wurtzite AlN (P63mc), Hf on Al's site next to interstitial N, charge +1, spin 1/2, about C1 symmetry, nucleus: N with 1 N at 1.34 Å, 1 Al at 1.80 Å and 1 Hf at 2.05 Å, part of the defect and with the most spin by PBEsol on HSE06 geometries → ¹⁴N isotropic hyperfine coupling constant 14.6 MHz, ¹⁴N dipolar HFCC A_dip (A∥ = A_iso + 2A_dip) 25.4 MHz, ¹⁴N nuclear quadrupole coupling constant -3.84 MHz, spin-up minus spin-down electron count in the atom's Voronoi cell 0.493 electrons